Calculated properties

Compound & Symmetry & Case & Method & Remark & Result \\
\hline
Hf3BN2 & Immm & - & HSE & - & electronic DOS in a window of about ±0.2 eV centered on the Fermi energy 0.173 states/eV per atom \\
Ti-Ta-Sn compound Ti$_2$TaSn & #131 & (001)-plane biaxial strain: +1% & r²SCAN & - & electronic DOS in a window of about ±0.2 eV centered on the Fermi energy 1.565 states/eV per atom; strain energy E$_s$ 3.112 meV per atom; average in-plane stress (tensile positive) 2.576 GPa \\
cobalt platinum nickel silicide (CoPtNi$_2$Si$_4$) & #107 & biaxially strained by +2.4% in the (001) plane, cell otherwise fixed & r²SCAN+rVV10+SOC & - & electronic DOS in a window of about ±0.2 eV centered on the Fermi energy 0.314 states/eV per atom; strain energy E$_s$ 17.89 meV per atom; average in-plane stress (tensile positive) 9.393 GPa \\
PdCu & Pmmn & on the lattice of PdAg & r²SCAN+rVV10 & doubtful: the average over energy may be far from the value at the Fermi level itself, and can even change the other way & electronic DOS in a window of about ±0.2 eV centered on the Fermi energy 0.589 states/eV per atom \\
Fe-Ni-Al compound FeNi$_2$Al$_4$ & #139 & - & vdW-DF & - & electronic DOS in a window of about ±0.2 eV centered on the Fermi energy 0.469 states/eV per atom; spin polarization near the Fermi level 9.90 %; largest on-site spin moment 1.047 μB \\
Mg-La-Ni-Pd compound Mg$_3$La$_3$NiPd$_2$ & #189 & (10$\bar{1}$0)-plane biaxial strain: +1% & r²SCAN & - & electronic DOS in a window of about ±0.2 eV centered on the Fermi energy 0.747 states/eV per atom; strain energy E$_s$ 1.046 meV per atom; average in-plane stress (tensile positive) 0.725 GPa \\
Sc$_5$Sb$_4$Se & #87 & lattice fixed to that of Sc$_5$As$_4$Se & r²SCAN & - & electronic DOS in a window of about ±0.2 eV centered on the Fermi energy 0.224 states/eV per atom \\
Rh-Pt compound RhPt$_3$ & #221 & biaxially strained by +2.4% in the (001) plane, cell otherwise fixed & HISS & - & electronic DOS in a window of about ±0.2 eV centered on the Fermi energy 1.250 states/eV per atom; average Fermi velocity 3.866 10⁵ m/s; strain energy E$_s$ 27.47 meV per atom; average in-plane stress (tensile positive) 11.90 GPa \\
AgF$_2$ (silver(II) fluoride) & #71 & (010)-plane biaxial strain: +1.5% & HSE06+D3(BJ) & doubtful: the run may have ended in a false, metastable or unconverged electronic or spin state & electronic DOS in a window of about ±0.2 eV centered on the Fermi energy 0.150 states/eV per atom \\
La3InO & Pm-3m & on the lattice of Gd3InO & BEEF-vdW & - & electronic DOS in a window of about ±0.2 eV centered on the Fermi energy 0.636 states/eV per atom \\
AgPd5AlGa & I4mm & - & SCAN & - & electronic DOS in a window of about ±0.2 eV centered on the Fermi energy 0.363 states/eV per atom \\
AlSc$_4$SeS$_2$ & #10 & - & HSE & - & electronic DOS in a window of about ±0.2 eV centered on the Fermi energy 0.336 states/eV per atom \\
Cu3AsSe4 & I-42m & +5.4% shear strain between [100] and [001] & r²SCAN & - & electronic DOS in a window of about ±0.2 eV centered on the Fermi energy 0.278 states/eV per atom; strain energy E$_s$ 6.943 meV per atom; shear stress 1.900 GPa \\
Y-Ag-Al compound YAgAl & #12 & - & BLYP & - & electronic DOS in a window of about ±0.2 eV centered on the Fermi energy 0.599 states/eV per atom \\
Pt-In compound PtIn$_7$ & #225 & - & GGA-PBEsol & - & electronic DOS in a window of about ±0.2 eV centered on the Fermi energy 0.501 states/eV per atom \\
rock-salt InSe & Fm-3m & at 1.5 GPa & HSE12s & - & electronic DOS in a window of about ±0.2 eV centered on the Fermi energy 0.441 states/eV per atom; average Fermi velocity 9.294 10⁵ m/s \\